Simulation summary

When Zr6Ni2Si5Ge in P1 (close pair) is calculated with r2SCAN meta-GGA, the density of states within about 0.4 eV of the Fermi level is 0.461 states/eV per atom. When Pb substituting for Al (next to 6 Al, 2 Cu and 6 Ru) in Ru5CuAl6 in C2/m (1 in 12) is calculated with r2SCAN+SOC, the density of states within about 0.4 eV of the Fermi level is 0.451 states/eV per atom. When ordered CsRbK0.5Na0.5As in #156 is calculated with DFT (PBEsol), the density of states within about 0.4 eV of the Fermi level is 0.602 states/eV per atom and the energy of mixing from Rb4KNaAs2 and Cs4KNaAs2 in the P-6m2 structure is 5.730 meV/atom. When substitutional Ge in fcc Cu (1/27 substitution) is calculated with WC, the density of states within about 0.4 eV of the Fermi level is 0.300 states/eV per atom. When a neutral Zr antisite on the Zn site in Zr2RuZn3 in #166 (24-atom simulation cell) is calculated with r2SCAN+SOC, the density of states within about 0.4 eV of the Fermi level is 0.787 states/eV per atom. We ran r2SCAN meta-GGA on Sb substituting for Fe in Fe2Al3Si in Fd-3m (1 in 8) (remark: doubtful: the average over energy may be far from the value at the Fermi level itself, and can even change the other way) and found that its density of states within about 0.4 eV of the Fermi level is 0.430 states/eV per atom. We ran v2-sregTM on Mg6In8Ga in #148 and found that its density of states within about 0.4 eV of the Fermi level is 0.399 states/eV per atom. We ran HSE06 hybrid DFT on Se on the Te site (site 2 of 3) in Sc5Te8 in #12 (1/16 substitution) and found that its density of states within about 0.4 eV of the Fermi level is 0.247 states/eV per atom. We ran r2SCAN meta-GGA on a neutral Al-site vacancy in Ba3Au4Al4 in #121 (33-atom simulation cell) and found that its density of states within about 0.4 eV of the Fermi level is 0.568 states/eV per atom. When Pb on the Ge site in Sr2Pt3Al4Ge in #115 (1/4 substitution) is calculated with HSE06 hybrid DFT, the density of states within about 0.4 eV of the Fermi level is 0.405 states/eV per atom. We ran DFT (PBEsol) on Ru on the Co site (next to 9 Co, 1 Fe and 2 Ni) in FeCo7Ni2 in #2 (1/21 substitution) and found that its density of states within about 0.4 eV of the Fermi level is 1.185 states/eV per atom, its spin polarisation near the Fermi level is -43.62 %, its net spin moment of the cell is 43.83 μB and its largest spin moment on one atom is 2.636 μB. When NbW3Se4Te4 in #156 is calculated with HSE06 hybrid DFT (remark: doubtful), the density of states within about 0.4 eV of the Fermi level is 0.200 states/eV per atom. When Re substituting for W in WRh3 in P63/mmc (25% Re) is calculated with DFT-LDA, the density of states within about 0.4 eV of the Fermi level is 0.785 states/eV per atom. When Ag on the Cu site in MgPd9Cu2 in #123 (1/8 substitution) is calculated with DFT (PBEsol), the density of states within about 0.4 eV of the Fermi level is 0.898 states/eV per atom. When La2Ni2Sn in #127 is calculated with r2SCAN meta-GGA, the density of states within about 0.4 eV of the Fermi level is 0.695 states/eV per atom. We ran r2SCAN+D3(BJ) on vanadium on the Pt site (next to 6 Se) in PtSeTe in #12 (1/12 substitution) and found that its density of states within about 0.4 eV of the Fermi level is 0.294 states/eV per atom, its spin polarisation near the Fermi level is 16.95 %, its net spin moment of the cell is 2.239 μB and its largest spin moment on one atom is 2.053 μB.